Computed values

Task: estimate the HSE06 on r2SCAN geometries result for an O atom (bonded to 1 In and 2 Ga; 2.87 Å from the defect) at an O vacancy holding one H (charge +1; as H on metal; the missing O was bonded to 4 In; nearest metals In at 2.2 Å, In at 2.3 Å, In at 2.5 Å, In at 2.5 Å and Ga at 3.5 Å) in amorphous InGaZnO4 of low density (5.53 g/cm³) (remark: such values missed their lab check; a learned potential made the glass).
Answer: C_Q(¹⁷O) 6.50 MHz